Computed values

## Pt(111)/w-Al0.67Sc0.33N(0001)/Pt(111) capacitor in short circuit, 8 cation planes thick, ordered alloy with zigzag chains of the rarer cation, at +2% biaxial strain, fcc Pt strained to fit the film, abrupt single-domain model, at the interface that the polarization points toward
r2SCAN+rVV10 results
remark: not checked against measurements
2D density of N(film)···Pt(electrode) close contacts: 3.5 per nm²
d_min(N_film–Pt_electrode): 2.47 angstrom
mean contact distance between the film's nitrogen and the electrode's platinum atoms: 2.47 angstrom
2D density of Al(film)···Pt(electrode) close contacts: 13.9 per nm²
d_min(Al_film–Pt_electrode): 2.51 angstrom
mean contact distance between the film's aluminum and the electrode's platinum atoms: 2.70 angstrom